First-principles data

formula  symmetry  system  functional  remark  ε(+1/-1) − E_VBM,bulk at the core [eV]
ZnSe  F-43m  interstitial Cu at the Zn core of the 30° Shockley partial, Burgers vector 1/6⟨112⟩, line along ⟨110⟩, glide plane (111), core structure: glide set, unreconstructed, one defect per 16.0 Å of line  DFT (r2SCAN)  not checked against measurements; includes the potential of a charged line, which depends on the cell  1.09